Within RPA@r2SCAN, tetragonal AuNa2Ag (No. 119) (remark: doubtful: it includes the strain energy of another functional's geometry) is found to have a mixing enthalpy with respect to I4/mmm AuAg3 and I4/mmm AuNa3 of -4.466 meV per atom.

Within r2SCAN+D4, monoclinic InCl3 (indium(III) chloride) (No. 12) is found to have an atomic volume of 27 Å3/atom.

Within HLE17, tetragonal Y3Sc2InN6 (No. 123) is found to have an average electron effective mass of 0.33 m_0.

Within PBEsol, Ti6Nb3NiPd2 (Cmmm) (+3.38% shear strain between [100] and [001]) is found to have a lowest Γ-point phonon frequency excluding acoustic modes (imaginary reported as negative) of 81.56 cm⁻¹.

tetragonal ZrNi2P2 (No. 139) was studied in MACE-MPA-0 (machine-learned potential) (remark: without LO-TO splitting), where its highest Γ-point phonon frequency equals 418 cm⁻¹.

BaLaPt2Bi2 (P-3m1) was studied in PBEsol, where its N(E) within ~0.2 eV of EF equals 0.590 states/eV per atom, its GH equals 17.38 GPa, its VRH Young's modulus equals 47.79 GPa, its second-order elastic constant C11 equals 114.2 GPa, its second-order elastic constant C12 equals 90.74 GPa and its second-order elastic constant C13 equals 45.91 GPa.

Within DD-r2SCANH, rhombohedral KNbO3 (R3m) (+4.5% uniaxial strain along [11-20]) is found to have a calculated band gap Eg of 4.4 eV.

cubic MgTiPtPd (No. 216) was studied in PET-OMat-S (machine-learned potential), where its bulk modulus equals 138 GPa.